Calculated properties

According to LAK on r2SCAN geometries, an O atom (bonded to 2 Ga and 1 Zn; 3.58 Å from the defect) at interstitial H (charge -1; as H on metal; nearest metals Ga at 1.6 Å, Ga at 2.5 Å, Ga at 2.8 Å, Ga at 3.0 Å and Ga at 3.3 Å) in amorphous Ga-Zn oxide (Ga:Zn = 5:1) (remark: such values missed their lab check; a learned potential made the glass; usually not the lowest form at this charge) has a C_Q (e²qQ/h) of ¹⁷O of 5.66 MHz.
At the HSE06 on r2SCAN geometries level, an O atom (bonded to 2 Ga and 1 Zn; 2.77 Å from the defect) at an O vacancy (charge 0; the missing O was bonded to 1 In and 2 Ga; nearest metals In at 1.1 Å, Ga at 1.5 Å, Ga at 3.2 Å, Ga at 3.3 Å and Ga at 3.4 Å) in amorphous In-Ga-Zn oxide (In:Ga:Zn = 1:4:1) (remark: such values missed their lab check; a learned potential made the glass; includes a lasting rearrangement of the glass) shows a C_Q (e²qQ/h) of ¹⁷O of 6.17 MHz.
At the DFT (r2SCAN) level, an O atom (bonded to 1 In and 2 Ga; 2.95 Å from the defect) at an O vacancy (charge +2; the missing O was bonded to 3 Ga; nearest metals Ga at 2.0 Å, Ga at 2.2 Å, Ga at 2.3 Å, Ga at 3.2 Å and Ga at 3.9 Å) in non-crystalline In-Ga oxide of metal composition In:Ga = 1:5 (remark: such values missed their lab check; a learned potential made the glass) shows a C_Q (e²qQ/h) of ¹⁷O of 5.24 MHz and an asymmetry parameter of the nuclear quadrupole interaction of 0.46.
According to LAK on r2SCAN geometries, an O atom (bonded to 4 Zn; 3.39 Å from the defect) at interstitial H (charge +1; as a hydroxyl; nearest metals Zn at 2.4 Å, Zn at 2.6 Å, Zn at 2.6 Å, Zn at 2.6 Å and Zn at 2.7 Å) in non-crystalline Ga-Zn oxide of metal composition Ga:Zn = 1:5 (remark: such values missed their lab check; a learned potential made the glass) has a C_Q (e²qQ/h) of ¹⁷O of 3.51 MHz.
At the DFT (r2SCAN) level, an O atom (bonded to 2 In and 2 Zn; 3.02 Å from the defect) at an O vacancy holding two H (charge 0; as two H on metals; the missing O was bonded to 2 In, 1 Ga and 1 Zn; nearest metals Zn at 1.9 Å, Ga at 2.1 Å, In at 2.5 Å, In at 3.1 Å and In at 3.6 Å) in a-In–Ga–Zn–O with cation ratio In:Ga:Zn = 3:2:1 (remark: such values missed their lab check; a learned potential made the glass) shows a C_Q (e²qQ/h) of ¹⁷O of 1.58 MHz and an asymmetry parameter of the nuclear quadrupole interaction of 0.89.
According to HSE06 on r2SCAN geometries, an O atom (bonded to 1 In, 1 Ga and 2 Zn; 3.41 Å from the defect) at interstitial H (charge -1; as a hydroxyl; nearest metals Zn at 2.5 Å, Zn at 2.5 Å, Zn at 2.6 Å, Ga at 2.7 Å and In at 2.8 Å) in amorphous In-Ga-Zn oxide (In:Ga:Zn = 1:1:2) (remark: such values missed their lab check; a learned potential made the glass; metals trap two of the electrons, and in HSE06 such forms are almost never as stable as charge +1; includes a lasting rearrangement of the glass) has a C_Q (e²qQ/h) of ¹⁷O of 3.91 MHz.
At the LAK on r2SCAN geometries level, an O atom (bonded to 3 In and 1 Zn at 1.90 to 2.38 Å) in a-In–Ga–Zn–O with cation ratio In:Ga:Zn = 4:1:1 (defect-free, melt-quenched sample 4) (remark: such values missed their lab check; a learned potential made the glass) shows a C_Q (e²qQ/h) of ¹⁷O of -2.80 MHz.
According to HSE06 on r2SCAN geometries, an O atom (bonded to 1 In and 2 Zn at 1.91 to 2.03 Å) in non-crystalline In-Zn oxide of metal composition In:Zn = 1:1 (defect-free, melt-quenched sample 2) (remark: such values missed their lab check; a learned potential made the glass) has a C_Q (e²qQ/h) of ¹⁷O of 4.66 MHz.
At the DFT (r2SCAN) level, an O atom (bonded to 2 In and 1 Ga; 3.20 Å from the defect) at interstitial H (charge +1; as a hydroxyl; nearest metals Ga at 2.4 Å, Ga at 2.6 Å, In at 2.7 Å, In at 2.8 Å and Ga at 2.9 Å) in amorphous InGaZnO4 (cooled at 270 K/ps) (remark: such values missed their lab check; a learned potential made the glass; the sign means little, as η is near 1) shows a C_Q (e²qQ/h) of ¹⁷O of 4.45 MHz and an asymmetry parameter of the nuclear quadrupole interaction of 0.98.
According to HSE06 on r2SCAN geometries, an O atom (bonded to 4 Zn; to 2 In and 3 Zn without the defect; 3.83 Å from the defect) at an O vacancy (charge 0; the missing O was bonded to 4 In; nearest metals In at 1.7 Å, In at 1.8 Å, In at 2.5 Å, Zn at 2.9 Å and In at 2.9 Å) in non-crystalline In-Zn oxide of metal composition In:Zn = 1:2 (remark: such values missed their lab check; a learned potential made the glass; includes a lasting rearrangement of the glass) has a C_Q (e²qQ/h) of ¹⁷O of 2.29 MHz.
At the LAK on r2SCAN geometries level, an O atom (bonded to 4 Zn; 2.96 Å from the defect) at an O vacancy holding two H (charge 0; as two H on metals; the missing O was bonded to 1 In and 3 Zn; nearest metals Zn at 2.0 Å, Zn at 2.1 Å, In at 2.4 Å, Zn at 2.6 Å and Zn at 2.6 Å) in non-crystalline In-Zn oxide of metal composition In:Zn = 1:5 (remark: such values missed their lab check; a learned potential made the glass) shows a C_Q (e²qQ/h) of ¹⁷O of 2.22 MHz.
At the DFT (r2SCAN) level, an O atom (neighbours Ga at 1.89 Å (which has 4 O), In at 2.14 Å (5 O), In at 2.26 Å (5 O), Zn at 2.28 Å (4 O); 2.5 Å from the defect) at an O vacancy holding one H (charge +1; as H on metal; the missing O was bonded to 2 In, 1 Ga and 1 Zn; nearest metals In at 2.1 Å, Zn at 2.2 Å, In at 2.2 Å, Ga at 2.4 Å and In at 3.6 Å) in a-In–Ga–Zn–O with cation ratio In:Ga:Zn = 10:1:1 (remark: such values missed their lab check; a learned potential made the glass) shows a C_Q (e²qQ/h) of ¹⁷O of -3.11 MHz and an asymmetry parameter of the nuclear quadrupole interaction of 0.53.